Compound  System  Method  Remark  Result
formation of dissolved [Mg(HPO4)(H2O)5] from [Mg(H2O)6]²⁺ and HPO4²⁻ in water with release of H2O  ligand, in any protonation state: phosphate  ωB97M-V/SMD//B3LYP-D4 with no outer waters  this method missed its lab check; the method's mean absolute error on like measurements is 8.1 log units  common logarithm of the equilibrium binding constant at 25 °C 10.8; standard Gibbs energy of reaction (ΔrG°) at 25 °C -61.7 kJ/mol
gas-phase reaction Co(CO)2(NO)(thf) → Co(CO)(NO)(thf) + CO  thf: tetrahydrofuran  r2SCAN-D4//PBE0-D3(BJ)  this method missed its lab check; the functionals disagree widely; the program warned about an electronic state  ΔH_diss(298 K) of the bond 155.1 kJ/mol